DFT (LDA) predicts that GaAlIn2N4 (Pc, No. 7) (remark: doubtful: it includes the strain energy of another functional's geometry) has a mixing energy relative to GaAl3N4 and GaIn3N4 in the Pmn21 structure of 4.365 meV per atom. optB86b-vdW gives Ga2Al5InN8 (Pm) (remark: doubtful: it includes the strain energy of another functional's geometry) a mixing energy relative to GaAl3N4 and GaIn3N4 in the Pmn21 structure of 22.54 meV per atom.